When Mn_3 cluster supported on a WS2 monolayer (unreacted with the surface) is calculated with DFT-PBEsol (remark: the same calculation in r2SCAN+rVV10 missed its lab check; its magnetic state differs between methods), the energy of the heaped or upright form less the flat-lying form is -0.52 eV.
When the reaction Si(nPr)(OMe)3 → C6H15O3Si* + H* (by C-H scission; Si(nPr)(OMe)3 = trimethoxy(propyl)silane) on clean Cu(111) surface (1.48 nm² cell) is calculated with RPBE//r²SCAN+rVV10 (remark: not checked against measurements), the reaction energy (from the separated reactants to the adsorbed products, with the surface annealed) is 1.90 eV.
We ran DFT-r2SCAN on a Zn atom (bonded to 4 O; 3.43 Å from the defect) at an O vacancy holding one H (charge -1; as H on metal; the missing O was bonded to 1 In, 1 Ga and 1 Zn; nearest metals Ga at 1.8 Å, Zn at 2.0 Å, In at 2.5 Å, Zn at 3.0 Å and Zn at 3.3 Å) in a-In–Ga–Zn–O with cation ratio In:Ga:Zn = 2:1:2 (remark: such values missed their lab check; a learned potential made the glass; it may ionize in a larger cell; metals trap two of the electrons, and in HSE06 such forms are almost never as stable as charge +1; includes a lasting rearrangement of the glass) and found that its quadrupole coupling C_Q of ⁶⁷Zn is 15.0 MHz and its field-gradient asymmetry η is 0.47.
We ran RPBE//r²SCAN+rVV10 on the reaction Ru(chd)(CO)3 → Ru(chd)(CO)2* + CO (neutral ligand's displacement; chd = 1,3-cyclohexadiene) on β-Si3N4(0001) with 6.0 NH2 and 6.0 NH per nm² (1.50 nm² cell) (remark: not checked against measurements; a lower path may exist) and found that its activation barrier (from the adsorbed state) is 1.79 eV, its transition-state energy (relative to the separated reactants) is 2.00 eV, its reverse barrier (from the adsorbed products) is 0.18 eV and its overall barrier (largest rise from any state to a later one, desorption included) is 2.00 eV.
We ran DFT-r2SCAN on Ca substituting for Al at the I1 intrinsic stacking fault on (0001) in hexagonal AlN (P63mc, #186) (charge -1) and found that its Bader charge of Ca (on the site nearest the fault plane) is 1.41 e, its distance from Ca to its nearest atom (on the site nearest the fault plane) is 2.192 Å, its Bader charge of Ca (far from the fault) is 1.41 e and its distance from Ca to its nearest atom (far from the fault) is 2.19 Å.
When a Ga atom (with a share of the trapped electrons; neighbours O at 1.89, 1.90, 1.95 and 2.19 Å; nearest metal Zn at 2.60 Å; 3.64 Å from the defect) at an O vacancy holding one H (charge -1; as H on metal; the missing O was bonded to 2 In and 2 Zn; nearest metals Zn at 1.8 Å, In at 2.1 Å, Zn at 2.1 Å, In at 2.4 Å and Ga at 3.3 Å) in amorphous InGaZnO4 (cooled at 270 K/ps) is calculated with HSE06 on r²SCAN geometries (remark: such values missed their lab check; a learned potential made the glass; it may ionize in a larger cell; metals trap two of the electrons, and in HSE06 such forms are almost never as stable as charge +1), the quadrupole coupling C_Q of ⁷¹Ga is 18.5 MHz and the field-gradient asymmetry η is 0.58.
We ran LAK on r²SCAN geometries on an O atom (bonded to 3 In and 1 Ga; 3.19 Å from the defect) at interstitial H (charge -1; as H on metal; nearest metals In at 1.8 Å, Ga at 2.0 Å, Ga at 2.6 Å, Zn at 2.8 Å and In at 3.4 Å) in a-In–Ga–Zn–O with cation ratio In:Ga:Zn = 5:1:3 (remark: such values missed their lab check; a learned potential made the glass; usually not the lowest form at this charge) and found that its quadrupole coupling C_Q of ¹⁷O is -3.02 MHz.
When the surface reaction cyclo[C(CHCH3)CHCHCHCHCH](ads) → cyclo[C(CHCH2)CHCHCHCHCH](ads) + H(ads) on Mo(110) is calculated with r²SCAN+rVV10//rev-vdW-DF2 (remark: the same calculation in rev-vdW-DF2 missed its lab check), the activation barrier from the adsorbed reactant is 0.36 eV.
We ran PBE0-D3(BJ)/SMD//B3LYP-D4 on the SiH(GeH3)(SiH3)-GeH3 + H2O2 reaction in water (Si–Ge bond oxidation, cluster model of SiGe) (3 further explicit waters, etchant at 1 mol/L, an alternative to the lowest path found, one-step oxidation) (remark: this method missed its lab check; ωB97M-V's barriers for Ge and SiGe are far above those from measured etch rates) and found that its Gibbs energy barrier at 25 °C (largest rise from the reactants or any minimum reached first) is 128.3 kJ/mol.
When orthorhombic IrSi (Pnma, #62) (0.2 at.% excess Si) is calculated with RPBE + dilute-defect thermodynamics (remark: the same calculation in r2SCAN missed its lab check on diffusion in compounds; the perfect crystal would probably distort at 0 K; a lower path may exist; the crystal distorts easily, so it may depend on the cell; may not be converged with the cell's size), the effective activation energy at 300 °C of diffusion by the Ir vacancy, formation plus migration (along c) is 2.94 eV, the effective activation energy at 300 °C of diffusion by the Si vacancy, formation plus migration (along c) is 4.71 eV, the effective activation energy at 300 °C of diffusion by the Ir antisite-vacancy pair, formation plus migration (along c) is 9.17 eV, the effective activation energy at 300 °C of diffusion by the Si antisite-vacancy pair, formation plus migration (along c) is 2.87 eV, the effective activation energy at 300 °C of diffusion by the divacancy, formation plus migration (along c) is 4.65 eV and the effective activation energy at 300 °C of diffusion by the Ir interstitial, formation plus migration (along c) is 5.36 eV.
We ran rev-vdW-DF2//r²SCAN+rVV10 on the reaction Br(g) → Br(surface) on Pt(111) surface carrying 3.7 adsorbed bromine atoms per nm², with no termination before adsorption (0.80 nm² cell) (remark: r2SCAN+rVV10 missed its lab check; r2SCAN+rVV10's magnetism here may be an artefact) and found that its mean reaction energy (from zero up to this coverage) is -2.69 eV.
When a nearest-neighbor V_Si–Ge_Si pair in diamond cubic Si (net spin 1 μB at charge +1 and 0 μB at charge 0) is calculated with DFT-r2SCAN (remark: the spin is unsure; a lower electronic state was found; from an extrapolated curve; such values missed their lab check), the relaxation energy (charge +1, from the geometry of charge 0) is 0.21 eV and the Huang Rhys factor (charge +1, from the geometry of charge 0) is 17.
We ran ωB97M-V/SMD//B3LYP-D4 on the fourth transition state in the aqueous cleavage of the Si-N bond of Si(NH2)2(OH)-NHSiH3 (a cluster model of silicon nitride) by H2F3⁻ (3 further explicit waters, etchant at 1 mol/L, associative path; at this point: H transfer) and found that its Si-N Wiberg bond order (bond to the leaving group) is 0.51, its intrinsic atomic orbital charge on the central Si is 1.84 e and its intrinsic atomic orbital charge on the leaving N is -1.02 e.
We ran harmonic transition-state theory on optB88-vdW//rev-vdW-DF2 on the reaction Ta(NH)F4* → TaF4* + NH* on N-terminated ε-TaN(10-11) (remark: the same calculation in rev-vdW-DF2 missed its lab check on barriers) and found that its log10 of the forward rate constant in s⁻¹ (200 °C) is 8.3, its log10 of the forward rate constant in s⁻¹ (300 °C) is 9.1, its log10 of the forward rate constant in s⁻¹ (400 °C) is 9.8 and its log10 of the backward rate constant in s⁻¹ (300 °C, per site at unit coverages) is 4.5.
When an isolated neutral Ga–Ge atom pair (lowest electronic state found) is calculated with scalar-relativistic r²SCAN, the highest occupied orbital energy (2 Å apart) is -4.82 eV and the highest occupied orbital energy (2.2 Å apart) is -4.98 eV.
We ran DFT-r2SCAN on the N_i defect in 4H-SiC (4H polytype, charge -1, C1 symmetry, local vibrational mode: the highest of 2, an asymmetric C-N-Si stretch) and found that its isotope shift of the harmonic wavenumber (¹⁵N in place of ¹⁴N at the defect's N) is -28.4 cm-1 and its isotope shift of the harmonic wavenumber (¹³C in place of ¹²C at a C 1.44 Å from the defect's N) is -13.0 cm-1.
When reacted ZrCp(NMe2)3 (turned into C11H24N3Zr (with H from the slab, on O)) on silanol-terminated SiO2 (α-cristobalite, (101) face) with 4.9 single ≡Si–OH sites per nm² (coverage 0.61 per nm²) is calculated with r²SCAN on r²SCAN+rVV10 geometries (remark: other products may be lower), the shift of the vacuum level by the adsorbate (relative to the adsorbate-free surface) is -0.84 eV.
We ran DFT (LDA) on wurtzite AlN with Mg on 8.33% of the cation sites and Si on 8.33% of the cation sites ((0001) film at +2% biaxial strain, one quasi-random Al40Mg4Si4N48 cell) (remark: not checked against measurements) and found that its longitudinal sound speed along c at open circuit is 10.23 km/s.
We ran ωB97M-V//r²SCAN+rVV10 on the reaction In* + F* + H(Me2amd)(g) → In(Me2amd)* + HF(g) (Me2amd = N,N'-dimethylacetamidinate) at a top In atom (originally bonded to 6 F) on InF3(01-12) (1.17 nm² cell) (remark: not checked against measurements) and found that its reaction energy of the ligand's uptake is -0.77 eV.
We ran r²SCAN-D4/SMD//B3LYP-D4 on the aqueous cleavage of the Si-N bond of Si(NH2)3-N(SiH3)2 (a cluster model of silicon nitride) by water (3 further explicit waters, in pure water, associative path) (remark: this method missed its lab check) and found that its Gibbs energy of the reactant complex relative to the separated reactants (25 °C) is 6.6 kJ/mol, its Gibbs energy of the first transition state relative to the separated reactants (Si-O forms, 25 °C) is 71.5 kJ/mol, its Gibbs energy of the first intermediate relative to the separated reactants (adduct, 25 °C) is -7.6 kJ/mol, its Gibbs energy of the second intermediate relative to the separated reactants (adduct, 25 °C) is 42.2 kJ/mol, its Gibbs energy of the third transition state relative to the separated reactants (Si-N breaks, 25 °C) is 50.6 kJ/mol and its Gibbs energy of the product complex relative to the separated reactants (25 °C) is -58.1 kJ/mol.
We ran a collision-limit estimate on CCSD(T)//PBE0-D3(BJ) on the gas-phase reaction Ru(EtCp)(dmpd) → Ru(dmpd) + EtCp (dmpd: 2,4-dimethylpentadienyl) (remark: not checked against measurements) and found that its log10 of an upper bound on the high-pressure rate constant in s⁻¹ (200 °C) is -39.3, its log10 of an upper bound on the high-pressure rate constant in s⁻¹ (300 °C) is -28.6 and its log10 of an upper bound on the high-pressure rate constant in s⁻¹ (400 °C) is -21.1.
We ran rev-vdW-DF2 on an ordered monolayer of the thiol C10H5F17S (R-SH → RS* + ½ H2, R = 1H,1H,2H,2H-perfluorodecyl) on bare Ru(0001) surface (3.17 molecules per nm², 2 per cell) (remark: this kind of calculation missed its lab check; such changes were mostly too negative) and found that its change in work function on coating is -0.40 eV.
When the gas-phase reaction Al(CH3CH(CH3)O)(CH3)2 + Si(OH)(OSiH3)3 → Al(OSi(OSiH3)3)(CH3)2 + CH3CH(CH3)OH (second reactant: a molecular model of a lone silanol; surface modeled: silica) is calculated with ωB97M-V//ωB97X-D3(BJ) (remark: not checked against measurements; the pair has a much lower bound form, so the molecule may stay on the site instead; the new group bends back onto the metal, which a surface may not allow), the reaction enthalpy at 298 K is -33.2 kJ/mol, the Gibbs energy of reaction at 100 °C and 1 bar is -16.5 kJ/mol, the Gibbs energy of reaction at 200 °C and 1 bar is -13.3 kJ/mol, the Gibbs energy of reaction at 300 °C and 1 bar is -10.3 kJ/mol and the Gibbs energy of reaction at 400 °C and 1 bar is -7.5 kJ/mol.
We ran LAK on r²SCAN geometries on a Zn atom (bonded to 4 O at 1.88 to 2.02 Å) in a-In–Ga–Zn–O with cation ratio In:Ga:Zn = 2:1:1 (defect-free, quenched sample 5) (remark: such values missed their lab check; a learned potential made the glass) and found that its quadrupole coupling C_Q of ⁶⁷Zn is 16.0 MHz.
When CH4* on Al-terminated Al3Ti(110) is calculated with rev-vdW-DF2 (remark: this method missed its lab check on binding energies), the harmonic free energy of adsorption at 10 Pa (200 °C) is 0.68 eV, the harmonic free energy of adsorption at 10 Pa (300 °C) is 0.83 eV and the harmonic free energy of adsorption at 10 Pa (400 °C) is 0.98 eV.
When the reaction F* + H* → HF(g) (recombinative desorption) at neighbouring atoms of two dimers in one row (Ge-F and Ge-H) on otherwise hydrogen-terminated Si(001) 2x1 surface (2.36 nm² cell) is calculated with RPBE//r²SCAN+rVV10 (remark: r2SCAN+rVV10 missed its lab check on barriers; a state with two lone dangling bonds may have a lower, spin-polarized form), the activation barrier is 1.71 eV, the reverse barrier (from the adsorbed products) is 0.26 eV and the overall barrier (largest rise from any state to a later one, desorption included) is 1.71 eV.
When wurtzite ZnO doped with 8.33% Ca on the cation sites ((0001) film at +3% biaxial strain, one quasi-random Zn44Ca4O48 cell, single domain) is calculated with DFT-PBEsol (remark: not checked against measurements), the piezoelectric constant e33 is 1.91 C/m², the piezoelectric constant e31 is -0.38 C/m², the piezoelectric constant e15 is -0.35 C/m² and the piezoelectric constant e31,f of a clamped film is -1.72 C/m².
When the gas-phase ion-pair formation e⁻ + VMe2 → VMe⁺ + CH3⁻ + e⁻ is calculated with B2GP-PLYP-D3(BJ)//ωB97X-D3(BJ) (remark: not checked against measurements; a structure keeps a stray imaginary mode), the thermochemical threshold energy at 0 K is 9.10 eV.
When one CO2 molecule in phosphosilicate glass (PSG) with P:Si = 1:8 (Si32P4O74 model) (at one cell's bottleneck, centred 2.02 Å from the nearest atom of the undisturbed glass, closest contact C to O 2.46 Å, at the transition state) is calculated with r²SCAN+rVV10 (remark: the glass is a bond-switching model; bonds of the glass change; what the saddle joins is unconfirmed; the barrier is only a lower bound for its path), the harmonic wavenumber of the guest with the glass held still (highest mode) is 2420 cm-1, the harmonic wavenumber of the guest with the glass held still (2nd highest mode) is 1360 cm-1, the harmonic wavenumber of the guest with the glass held still (3rd highest mode) is 630 cm-1, the harmonic wavenumber of the guest with the glass held still (4th highest mode) is 600 cm-1, the harmonic wavenumber of the guest with the glass held still (5th highest mode) is 270 cm-1 and the harmonic wavenumber of the guest with the glass held still (6th highest mode) is 220 cm-1.
When the Si_Zr defect in monoclinic ZrO2 (P21/c, #14) (charge +1, spin 1/2, about C1 symmetry, nucleus: Zr with 7 O at 2.04 to 2.30 Å, 3.51 Å from the atom with the most spin) is calculated with DFT-HSE06, the quadrupole coupling eQVzz/h of ⁹¹Zr is -25.6 MHz, the field-gradient asymmetry η is 0.25, the net spin on the atom (in its Voronoi cell) is -0.001 electrons and the net d spin on the atom (in its PAW sphere) is -0.001 electrons.
When perovskite LaAlO3 ((001) film at 0% biaxial strain, space group C2/c) is calculated with r²SCAN+rVV10 (remark: not checked against measurements; its symmetry isn't settled), the strain energy relative to the stress-free cell is 0.2 meV per formula unit and the mean in-plane stress (positive if tensile) is 0.1 GPa.
We ran DFT-HSE06 on a nearest-neighbor V_N–V_B pair in cubic BN (charge -1, spin 1/2, about Cs symmetry, nucleus: B with 4 N at 1.51 to 1.59 Å, 1.51 Å from the atom with the most spin) (remark: in a test radical the isotropic part was over 25% off the all-electron value) and found that its isotropic ¹¹B hyperfine coupling a is -18.5 MHz and its axial ¹¹B hyperfine coupling b (A∥ = a + 2b) is 2.64 MHz.